crystal & case & functional & remark & result \\
\hline
reaction Ru(chd)(CO)* → Ru(chd)* + CO* on Ru(10-15) & chd: 1,3-cyclohexadiene & harmonic transition-state theory on r²SCAN+rVV10//rev-vdW-DF2 & the same calculation in rev-vdW-DF2 missed its lab check on barriers; an adsorbate's ring lies on the surface, and has nearly left its metal & decadic logarithm of the forward rate coefficient in s⁻¹ at 200 °C 11.3; decadic logarithm of the forward rate coefficient in s⁻¹ at 300 °C 11.8; decadic logarithm of the forward rate coefficient in s⁻¹ at 400 °C 12.1 \\
the reaction Al(CH3)2Cl2* → Al(CH3)2Cl* + Cl* on Al/Cu-terminated θ-CuAl2(101) & - & harmonic transition-state theory on r²SCAN+rVV10//rev-vdW-DF2 & the same calculation in rev-vdW-DF2 missed its lab check on barriers & decadic logarithm of the forward rate coefficient in s⁻¹ at 200 °C 10.1; decadic logarithm of the forward rate coefficient in s⁻¹ at 300 °C 10.5; decadic logarithm of the forward rate coefficient in s⁻¹ at 400 °C 10.7; log10 of the backward rate constant in site⁻¹ s⁻¹ at 300 °C and unit coverages 5.7 \\
reaction Rh(EtCp)(cod)* + O* → Rh(EtCp)* + cyclo[CH(O)CH2CH2CHCHCH2CH2CH]* on Rh(211) & cod: 1,5-cyclooctadiene & harmonic transition-state theory on rev-vdW-DF2 & this method missed its lab check on barriers; an adsorbate's ring lies on the surface, and has nearly left its metal; the barrier may be far too high, as the path may not begin at the reactant's lowest pose; only an estimate, as no saddle converged & common logarithm of the rate constant of the forward reaction in s⁻¹ per site, at 200 °C and unit coverages -9.4; common logarithm of the rate constant of the forward reaction in s⁻¹ per site, at 300 °C and unit coverages -5.7; common logarithm of the rate constant of the forward reaction in s⁻¹ per site, at 400 °C and unit coverages -3.0; log10 of the backward rate constant in site⁻¹ s⁻¹ at 300 °C and unit coverages -12.7 \\
reaction IrCp(CO)2* → IrCp(CO)* + CO* on Ir(111) precovered with 5.6 NH per nm² & periodic surface cell of 1.61 square nanometres & harmonic transition-state theory on r²SCAN+rVV10//rev-vdW-DF2 & the same calculation in rev-vdW-DF2 missed its lab check on clean surfaces' barriers; the layer rearranges into a lower form than its reference; the layer has a lower arrangement that the search missed; counts from the reactant's rearranged layer; the top may be too high, as its layer is in a higher form than the reactant's; the search may have missed a lower arrangement of the layer; may be too fast, as any rise to the separated fragments isn't counted & decadic logarithm of the forward rate coefficient in s⁻¹ at 200 °C 5.8; decadic logarithm of the forward rate coefficient in s⁻¹ at 300 °C 7.0; decadic logarithm of the forward rate coefficient in s⁻¹ at 400 °C 7.8 \\
reaction Al(acac)Cl* → AlCl* + acac* on Al-terminated Ni2Al3(10-11) & acac: acetylacetonate & harmonic transition-state theory on optB88-vdW//rev-vdW-DF2 & the same calculation in rev-vdW-DF2 missed its lab check on barriers; no saddle was found on the path & decadic logarithm of the forward rate coefficient in s⁻¹ at 200 °C 2.1; decadic logarithm of the forward rate coefficient in s⁻¹ at 300 °C 4.3; decadic logarithm of the forward rate coefficient in s⁻¹ at 400 °C 5.8; log10 of the backward rate constant in site⁻¹ s⁻¹ at 300 °C and unit coverages 5.7 \\
Mo(NH$_{3}$)Cl$_{5}$* → Mo(NH$_{2}$)Cl$_{5}$* + H* on the Mo/N-terminated β-Mo$_{2}$N(001) surface & - & harmonic transition-state theory on rev-vdW-DF2 & this method missed its lab check on barriers; the path may rise further; only an estimate, as no saddle converged & decadic logarithm of the forward rate coefficient in s⁻¹ at 200 °C 5.7; decadic logarithm of the forward rate coefficient in s⁻¹ at 300 °C 6.9; decadic logarithm of the forward rate coefficient in s⁻¹ at 400 °C 7.7; log10 of the backward rate constant in site⁻¹ s⁻¹ at 300 °C and unit coverages 7.0 \\
reaction HfH(cyclo[CCHCHCHCH])(NH)Cl* → Hf(cyclo[CCHCHCHCH])(NH)Cl* + H* on Hf/N-terminated HfN(100) & - & harmonic transition-state theory on optB88-vdW//rev-vdW-DF2 & the same calculation in rev-vdW-DF2 missed its lab check on barriers & decadic logarithm of the forward rate coefficient in s⁻¹ at 200 °C 5.0; decadic logarithm of the forward rate coefficient in s⁻¹ at 300 °C 6.3; decadic logarithm of the forward rate coefficient in s⁻¹ at 400 °C 7.2; log10 of the backward rate constant in site⁻¹ s⁻¹ at 300 °C and unit coverages 9.8 \\
the reaction MoCp(CO)2(NO)* → Mo(CO)2(NO)* + (Cp)* on Mo(321) precovered with 10.8 H per nm² & 1.67 nm² cell & harmonic transition-state theory on RPBE//rev-vdW-DF2 & an adsorbed state may be short-lived; the barrier may be far too high, as the path may not begin at the reactant's lowest pose; only an estimate, as no saddle converged; may be too fast, as any rise to the separated fragments isn't counted & decadic logarithm of the forward rate coefficient in s⁻¹ at 200 °C -13.6; decadic logarithm of the forward rate coefficient in s⁻¹ at 300 °C -8.8; decadic logarithm of the forward rate coefficient in s⁻¹ at 400 °C -5.5 \\